{"formula": "OH-terminated amorphous SiO2 (4.1 OH nm⁻²)", "case": "etch step (*O)SiF3 + HCOOH(g) → *OH + SiF3(OCHO)(g) (HCOOH breaking the last Si-O back bond; once the site has reacted with 2 HF), at the Si that starts bonded to F at 1.56, F at 1.57, F at 1.57 and O at 1.60 Å, whose 1.60 Å bond breaks, 1.45 nm² cell", "xc": "RPBE//r2SCAN+rVV10", "remark": "r2SCAN+rVV10 missed its lab check on barriers; a better way to the gas may need less; a higher saddle may lie on the way; one patch of a glass that a learned potential made; one site of one small amorphous model; the saddle covers only a later part of the step; the surface is metastable, as it has a lower form", "overall activation barrier including desorption (largest uphill energy difference from any state to a later one) [eV]": 0.86}